Simulation summary

r2SCAN meta-GGA predicts that cubic perovskite cesium lead iodide has an electron effective mass m* of 0.18 m_e.
revPBE gives ordered Sc0.75In0.25N (Cmmm) (-2% uniaxial deformation along [001]) an electron effective mass m* of 0.30 m_e.
DFT (PBE) predicts that ordered Mg0.25Cd0.5Zn0.25O (Pm) (+3% uniaxial deformation along [001]) has an electron effective mass m* of 0.14 m_e.
DFT (PBE) gives SnGeSi2O8 (C2) an electron effective mass m* of 0.61 m_e.
In the lab, TiO2 (I41/amd) shows an electron mass of 1 m_e (anatase, single crystal). DFT (PBEsol) predicts that anatase TiO2 (I41/amd) has an electron effective mass m* of 0.56 m_e.
PBE+D3(BJ) gives ZnSnO2 (P4mm) (under an applied pressure of 4 GPa) an electron effective mass m* of 0.43 m_e.
LDA+U gives Sr2ZrTiO6 (Amm2) an electron effective mass m* of 0.73 m_e.
DFT (PBE) gives a two-dimensional crystal of ordered BiScSe0.5Te2.5 an electron effective mass m* of 0.18 m_e.
SCAN predicts that a sheet of Bi2S3 (+2% biaxial strain in its plane) has an electron effective mass m* of 0.21 m_e.
revPBE gives ordered Sc0.75Ga0.25N (C2/m) an electron effective mass m* of 0.33 m_e.
GLLB-SC predicts that ordered Sn0.1Ge0.1Si0.8C (Pm) (strained +3.6% in shear between [001] and [010]) has an electron effective mass m* of 0.34 m_e.
WC gives a two-dimensional crystal of cadmium iodide (CdI2) (both in-plane lattice constants changed by +1%) an electron effective mass m* of 0.48 m_e.
SCAN predicts that Cd3AlGaSnO8 (Cm) (biaxially strained by +2% in the (010) plane, cell otherwise fixed) has an electron effective mass m* of 0.19 m_e.
DFT-LDA predicts that AlInPAs (R3m) (+1.6% biaxial strain in the (11-20) plane) has an electron effective mass m* of 0.08 m_e.
DFT (PBEsol) gives NaAgBr2 (P3m1) an electron effective mass m* of 0.26 m_e.
DFT (PBE) gives defect chalcopyrite zinc gallium selenide (biaxially strained by +2% in the (001) plane) an electron effective mass m* of 0.14 m_e.